DFT results

SevenNet-0 (machine-learned potential) run on Nb (Im-3m), (110) surface, 11.7 Å film finished: specific surface energy = 2.42 J m-2 [observed: Nb (Im-3m): mean surface energy 2.1 J/m² (high temperature, near melting point)]
MACE-MPA-0 (machine-learned potential) run on AuAgIn (R3m, No. 160), (11-20) facet, 4.7 Å film finished: specific surface energy = 0.53 J m-2
SevenNet-0 (machine-learned potential) run on Mg2Ti3O8 (C2/m), (100) surface, 9.7 Å film finished: specific surface energy = 0.67 J m-2
MACE-MPA-0 (machine-learned potential) run on zinc-blende aluminum nitride, (110) facet, 7.8 Å film finished: specific surface energy = 2.19 J m-2
MACE-MPA-0 (machine-learned potential) run on AuCu4 (R-3m, No. 166), (10-11) facet, 6.9 Å film finished: specific surface energy = 1.06 J m-2 [observed: Cu0.8Au0.2 (alloy): mean surface energy 1.16 J/m² (1123 K)]
DFT-PBE run on ordered Zr0.5Ti0.5O2 (C2/m, No. 12), (100) facet, 10.3 Å film finished: specific surface energy = 1.05 J m-2
DFT-PBE run on PtPdSi2 (Pmn2_1, No. 31), (100) facet, 3.5 Å film (remark: doubtful: it includes the strain energy of another functional's geometry) finished: specific surface energy = 1.16 J m-2
DFT-PBEsol run on Sc2AlN3 (Immm, No. 71), (001) facet, 9.2 Å film finished: specific surface energy = 2.75 J m-2
DFT-PBE run on NbP (niobium phosphide) (I4_1md, No. 109), (110) facet, 5.9 Å film finished: specific surface energy = 2.16 J m-2
DFT (LDA) run on ordered Sn0.5Si0.5O2 (Cmmm, No. 65), (010) facet, 6.4 Å film finished: specific surface energy = 1.30 J m-2
DFT-PBEsol run on lacunar spinel GaTa4Se8, (001) facet, 10.3 Å film finished: specific surface energy = 0.43 J m-2
DFT (LDA) run on ordered Cd0.5Zn0.5Se (P3m1, No. 156), (11-20) facet, 8.3 Å film (remark: doubtful: it includes the strain energy of another functional's geometry) finished: specific surface energy = 0.45 J m-2
MACE-MPA-0 (machine-learned potential) run on monoclinic aluminium niobate, (100) facet, 5.8 Å film finished: specific surface energy = 0.63 J m-2
DFT (LDA) run on B2 rhodium aluminide (Pm-3m, No. 221), (110) facet, 6.4 Å film (remark: doubtful: it includes the strain energy of another functional's geometry) finished: specific surface energy = 2.37 J m-2
RPBE run on ferroelectric LiNbO3 (R3c), (11-20) surface, 10.3 Å film (remark: doubtful: it includes the strain energy of another functional's geometry) finished: specific surface energy = 0.64 J m-2
SCAN run on cotunnite-type calcium hydride, (010) facet, 5.3 Å film (remark: doubtful: it includes the strain energy of another functional's geometry) finished: specific surface energy = 0.78 J m-2
DFT-r2SCAN run on ceria (CeO2) (Fm-3m), (111) surface, 6.3 Å film finished: specific surface energy = 0.85 J m-2 [observed: CeO2 (Fm-3m): mean surface energy 1.16 J/m² (surface enthalpy, anhydrous surface, averaged over facets, calorimetry on nanoparticles)]
optB86b-vdW run on cassiterite (stannic oxide), (001) facet, 8.1 Å film (remark: doubtful: it includes the strain energy of another functional's geometry) finished: specific surface energy = 2.24 J m-2
DFT-r2SCAN run on Cd3SSe2 (Immm), (001) surface, 5.9 Å film finished: specific surface energy = 0.67 J m-2
vdW-DF-C09 run on zinc-blende aluminum arsenide, (110) facet, 12.2 Å film (remark: doubtful: it includes the strain energy of another functional's geometry) finished: specific surface energy = 0.98 J m-2
LDA+SOC run on rutile tungsten dioxide, (001) facet, 6.8 Å film (remark: doubtful: it includes the strain energy of another functional's geometry) finished: specific surface energy = 2.08 J m-2
DFT-PBEsol run on TiWRuCu (P4mm, No. 99), (110) facet, 6.6 Å film finished: specific surface energy = 2.49 J m-2
DFT-PBEsol run on Li2NbBiO6 (R-3, No. 148), (11-20) facet, 10.4 Å film finished: specific surface energy = 1.01 J m-2
DFT-PBEsol run on CoAg (P-6m2, No. 187), (11-20) facet, 5.3 Å film finished: specific surface energy = 1.34 J m-2